First-principles data

According to PET-OMat-S (machine-learned potential), Ag₂CuSn₉ [C2/m] (remark: without LO-TO splitting) has a highest Γ-point phonon frequency of 150 cm^-1.
According to GGA-PBEsol, TaCo5 [C2/m] (remark: without LO-TO splitting) has a highest Γ-point phonon frequency of 268 cm^-1.
According to GGA-PBEsol, Ti₂IrAl₅ [C2/m] (remark: without LO-TO splitting) has a highest Γ-point phonon frequency of 401 cm^-1.
At the r²SCAN level, Hg₇Cu [Fmmm] (remark: without LO-TO splitting) shows a highest Γ-point phonon frequency of 139 cm^-1.